Compound & System & Theory & Remark & Result \\
\hline
β-Si$_{3}$N$_{4}$ & nitrogen–silicon divacancy, charge +1, spin 1, on the N site with 3 Si at a mean 1.73 Å, about C1 symmetry, nucleus: N with 2 Si at 1.64 Å, 3.09 Å from the atom with the most spin & HSE06 hybrid DFT & - & isotropic ¹⁴N hyperfine coupling a 12.2 MHz; axial ¹⁴N hyperfine coupling b (A∥ = a + 2b) 2.45 MHz; quadrupole coupling eQVzz/h of ¹⁴N -1.02 MHz; field-gradient asymmetry η 0.35; net spin on the atom (in its Voronoi cell) 0.120 electrons; net s spin on the atom (in its PAW sphere) 0.010 electrons \\
wurtzite AlN & interstitial N, charge 0, spin 1/2, about Cs symmetry, nucleus: N with 4 Al at 1.86 to 1.91 Å, 2.8 Å from the atom with the most spin, mean of 2 alike & PBEsol on HSE06 geometries & - & isotropic ¹⁴N hyperfine coupling a 2.84 MHz; axial ¹⁴N hyperfine coupling b (A∥ = a + 2b) 1.09 MHz; quadrupole coupling eQVzz/h of ¹⁴N -0.46 MHz; net spin on the atom (in its Voronoi cell) 0.019 electrons \\
alpha-GaN & Mg on the Ga site, charge 0, spin 1/2, about C1 symmetry, nucleus: N with 3 Ga at 1.90 to 1.91 Å and 1 Mg at 2.05 Å, with the most spin, mean of 2 alike & HSE06 hybrid DFT & may not be the lowest state of this charge; the cell is far too small for this state & isotropic ¹⁴N hyperfine coupling a 1.47 MHz; axial ¹⁴N hyperfine coupling b (A∥ = a + 2b) 2.66 MHz; quadrupole coupling eQVzz/h of ¹⁴N -1.60 MHz; field-gradient asymmetry η 0.09; net spin on the atom (in its Voronoi cell) 0.050 electrons; net s spin on the atom (in its PAW sphere) 0.001 electrons \\
sinoite (Si$_{2}$N$_{2}$O) & oxygen–silicon divacancy, charge -1, spin 1/2, about C1 symmetry, nucleus: N with 2 Si at 1.63 Å, 2.98 Å from the atom with the most spin & r2SCAN on HSE06 geometries & in a test radical the isotropic part was over 25% off the all-electron value & isotropic ¹⁴N hyperfine coupling a 22.0 MHz; axial ¹⁴N hyperfine coupling b (A∥ = a + 2b) 4.03 MHz \\